At the r²SCAN+rVV10 level, hexagonal NiAs(10-10)/cubic BaS(100) shows a shortest distance across the interface of 2.44 Å and an interface dipole potential of 1.63 eV.

According to r²SCAN+rVV10 with HSE06 band edges, trigonal BaMg2As2(10-11) on top of SnSe(100) (Pnma) has a valence band offset Ev(film) − Ev(substrate) of 0.18 eV and a conduction band offset Ec(film) − Ec(substrate) of 0.77 eV.

According to r²SCAN with HSE06 band edges, a C49-TiSi2 contact on CdSe(0001) (remark: this method failed a lab check: a barrier's change between two contacts on one III–V crystal; this method failed a lab check: a barrier's change between two nitrides or other such compounds on Si or Ge) has a ΦBn of -0.09 eV and a ΦBp of 1.51 eV.

At the r²SCAN+rVV10 level, monoclinic SrNb2O6(101)/orthorhombic InGaN2(110) [wurtzite (10-10)] shows a work per unit area to separate the interface into two free surfaces of 1.67 J m-2, a shortest distance across the interface of 1.86 Å and an interface dipole potential of 0.01 eV.

At the r²SCAN+rVV10 level, orthorhombic BaAg2(011)/monoclinic Y2SiO5(10-1) (remark: this method failed a lab check: work of separation) shows a work per unit area to separate the interface into two free surfaces of 0.80 J m-2.

According to r²SCAN with HSE06 band edges, In on β-Ga2O3(001) (remark: this method failed its lab check) has a ΦBn of 1.33 eV and a ΦBp of 2.86 eV.

According to r²SCAN with HSE06 band edges, a Sb3Fe electrode on SiO2 (remark: a learned potential made the glass; doubtful) has a ΦBp of 4.826 eV.

According to DFT-r2SCAN, a ZrNi3 contact on AlGaN2(000-1) has an interface energy E_int of 2.09 J m-2.

At the r²SCAN with HSE06 band edges level, a Ni2Ge contact on GaAs(100) (remark: this method failed a lab check: a barrier's change between two contacts on one III–V crystal; this method failed a lab check: a barrier's change between two nitrides or other such compounds on Si or Ge) shows a ΦBn of 0.61 eV and a ΦBp of 0.61 eV.

According to r²SCAN+rVV10 with HSE06 band edges, Fd-3m HfMo2(111) on P63/m Ca5P3O12F(0001) (remark: this method failed a lab check: a barrier's change between two metals on one substrate) has a ΦBn of 2.67 eV and a ΦBp of 4.87 eV.

According to r²SCAN with hybrid band edges, the P0.6Ti0.4O2.3–GaN interface (remark: a learned potential made the glass) has a VBO (barrier for holes) of 1.327 eV.

At the r²SCAN+rVV10 with HSE06 band edges level, rhombohedral CdCN2(11-20) on top of hexagonal MoS2(0001) shows a valence band offset Ev(film) − Ev(substrate) of 0.41 eV and a conduction band offset Ec(film) − Ec(substrate) of 2.56 eV.